formula, space group, system, theory, remark, result
interstitial H in amorphous In-Ga-Zn oxide (In:Ga:Zn = 3:1:2), -, 168-atom sample no. 2, HISS, "a learned potential made the glass; the activation energy is too high, to judge by measurements", long-range migration barrier from the deepest site (charge +1) 1.57 eV
Al(N(CH3)2)3Cl adsorbed on Al-terminated Ni2Al3(10-11), -, -, optB88-vdW//rev-vdW-DF2, the same calculation in rev-vdW-DF2 missed its lab check, "formation energy (against Al(s), CH4(g), NH3(g), HCl(g) and H2(g)) -0.41 eV"
NbSi2 (niobium disilicide), P6_222, Sn_{i} diffusion, PBEsol on r2SCAN geometries, not checked against measurements, migration barrier (along [001]) 2.20 eV; migration barrier (in all three dimensions) 2.60 eV; solution energy at the highest saddle (against bulk Sn) 6.70 eV
Al2SbAs, P-4m2, "vanadium-on-Al substitution, alloy with an ordered atomic arrangement", r2SCAN+rVV10, -, Bader charge of the V atom (defect charge 0) 1.14 e; Bader charge of the V atom (defect charge -1) 1.02 e
amorphous indium gallium zinc oxide with an atomic ratio of In:Ga:Zn = 3:1:1, -, "O atom (bonded to 2 In and 2 Ga; to 2 In and 1 Ga without the defect; 3.81 Å from the defect) at interstitial H (charge -1; as a hydroxyl; nearest metals In at 2.4 Å, In at 2.7 Å, In at 2.7 Å, In at 3.0 Å and Ga at 3.2 Å)", r²SCAN, "such values missed their lab check; a learned potential made the glass; the structure isn't a minimum in HSE06; it may ionize in a larger cell; metals trap two of the electrons, and in HSE06 such forms are almost never as stable as charge +1", quadrupole coupling C_Q of ¹⁷O 2.42 MHz; field-gradient asymmetry η 0.54
θ-Al2O3, C2/m, "N on O's site next to interstitial H, charge -1, spin 1/2, on the O site with 3 Al at a mean 1.83 Å, about Cs symmetry, nucleus: H with 1 N at 1.09 Å, part of the defect and with the most spin", PBEsol on HSE06 geometries, this charge is never the stable one, isotropic ¹H hyperfine coupling a 15.4 MHz; axial ¹H hyperfine coupling b (A∥ = a + 2b) 25.7 MHz; net spin on the atom (in its Voronoi cell) 0.213 electrons
amorphous indium gallium zinc oxide with an atomic ratio of In:Ga:Zn = 1:2:1, -, "O atom (bonded to 3 In and 1 Zn; 3.93 Å from the defect) at an O vacancy with one H 2.3 Å away (charge -1; as H on metal; the missing O was bonded to 1 In, 2 Ga and 1 Zn; the metals nearest to the vacant site are Ga at 1.6 Å, In at 1.7 Å, Ga at 2.5 Å, Zn at 2.6 Å and In at 3.7 Å)", HSE06 on r2SCAN geometries, "such values missed their lab check; a learned potential made the glass; metals trap two of the electrons, and in HSE06 such forms are almost never as stable as charge +1", quadrupole coupling C_Q of ¹⁷O -2.40 MHz
bare In0.5Ga0.5As(110) surface, -, "C atom (in C2H6Ga; bonded to 3 H and Ga; one of 2 alike) of reacted GaMe3 (split into C2H6Ga (on As) and CH3 (on Ga)), at a coverage of 0.69/nm²", HSE06 ΔSCF on r2SCAN+rVV10 geometries, not checked against measurements; the alloy is an ordered stand-in; other products may be lower, core-level C 1s binding-energy shift (relative to C bonded to 3 H and Ga in gaseous GaMe3) -0.89 eV